Simulation summary

crystal; symmetry; theory; result
Ba8Bi3C6H6Te3I4F15; P3; HSE06 with spin-orbit coupling; "band gap with spin-orbit coupling in HSE06 0.48 eV; spin splitting at the valence edge in HSE06 207 meV; linear coefficient of the valence edge's spin splitting in HSE06 2.11 eV Å; share of Rashba's pattern in the valence edge's spins in HSE06 100 %; share of the valence edge's spins on one axis in HSE06 50 %; overall share of the valence edge's spins on one axis in HSE06 50 %"
LiCa5BiS2F10; I4mm; HSE06 with spin-orbit coupling; "band gap with spin-orbit coupling in HSE06 0.56 eV; spin splitting at the valence edge in HSE06 286 meV; linear coefficient of the valence edge's spin splitting in HSE06 4.61 eV Å; share of Rashba's pattern in the valence edge's spins in HSE06 99 %; share of the valence edge's spins on one axis in HSE06 61 %; overall share of the valence edge's spins on one axis in HSE06 50 %"
Bi2Sb2C3H6Te5Cl2; P1; HSE06 with spin-orbit coupling; "band gap with spin-orbit coupling in HSE06 0.32 eV; spin splitting at the valence edge in HSE06 139 meV; linear coefficient of the valence edge's spin splitting in HSE06 1.56 eV Å; share of Rashba's pattern in the valence edge's spins in HSE06 99 %; share of the valence edge's spins on one axis in HSE06 58 %; overall share of the valence edge's spins on one axis in HSE06 56 %"
orthorhombic perovskite bismuth indate; Pna21; HSE06 with spin-orbit coupling; "band gap with spin-orbit coupling in HSE06 3.83 eV; spin splitting at the valence edge in HSE06 0.000 meV; spin splitting at the conduction edge in HSE06 172 meV; valley splitting of the valence edge in HSE06 0.000 meV; excess of the least direct gap over the band gap with spin-orbit coupling in HSE06 0.11 eV"